Crystal, Space group, Functional, Result, expt.
Ca2NiSi3, "P6/mmm, hexagonal", r2SCAN meta-GGA, mass per unit volume 3.13 g/cm^3; energy relative to competing phases 5 meV/atom; cohesive energy of the solid 4.41 eV/atom; electronic density of states at the Fermi level N(E_F) 0.38 per eV per atom, -
spinel HgAl2S4, -, r2SCAN meta-GGA, mass per unit volume 4.63 g/cm^3; energy relative to competing phases 19 meV/atom; cohesive energy of the solid 3.75 eV/atom, "density 4.68 g/cm³ (spinel, metastable high-pressure phase, X-ray density)"
Zr4GaSi7, "Imm2, orthorhombic", r2SCAN meta-GGA, mass per unit volume 5.17 g/cm^3; energy relative to competing phases -1 meV/atom; cohesive energy of the solid 5.52 eV/atom; electronic density of states at the Fermi level N(E_F) 0.21 per eV per atom, -
InPO4, Imma, r2SCAN meta-GGA, mass per unit volume 4.14 g/cm^3; energy relative to competing phases 46 meV/atom; cohesive energy of the solid 5.07 eV/atom, "InPO4 (orthorhombic, Cmcm): density 4.828 g/cm³"
PdPt2Sn3S3, Pca21, r2SCAN+rVV10, mass per unit volume 9.08 g/cm^3; energy relative to competing phases 2 meV/atom; cohesive energy of the solid 4.68 eV/atom, -
Na2TiO3, "Cmc2_1, orthorhombic", r2SCAN meta-GGA, mass per unit volume 2.73 g/cm^3; cohesive energy of the solid 5.19 eV/atom, Na2TiO3 (phase not stated): density 3.19 g/cm³
HfSn3O8, Pmmm, r2SCAN meta-GGA, mass per unit volume 7.50 g/cm^3; cohesive energy of the solid 5.58 eV/atom, -
NaGaSiO4, "P6_3, hexagonal", r2SCAN meta-GGA, mass per unit volume 3.39 g/cm^3; energy relative to competing phases -12 meV/atom; cohesive energy of the solid 5.37 eV/atom, -
AcRu2Si2, "I4/mmm, tetragonal", r2SCAN meta-GGA, mass per unit volume 8.49 g/cm^3; cohesive energy of the solid 5.98 eV/atom; electronic density of states at the Fermi level N(E_F) 0.31 per eV per atom, -
Cd6Te5S, "P31m, trigonal", r2SCAN+rVV10, mass per unit volume 5.67 g/cm^3; energy relative to competing phases 13 meV/atom; cohesive energy of the solid 2.51 eV/atom, -
RaBaPt, R3m, r2SCAN+rVV10, mass per unit volume 6.76 g/cm^3; energy relative to competing phases -1 meV/atom; cohesive energy of the solid 3.97 eV/atom; electronic density of states at the Fermi level N(E_F) 0.41 per eV per atom, -
AlIr2O6, P42/mnm, r2SCAN meta-GGA, mass per unit volume 9.33 g/cm^3; energy relative to competing phases -9 meV/atom; cohesive energy of the solid 5.45 eV/atom; electronic density of states at the Fermi level N(E_F) 0.35 per eV per atom, -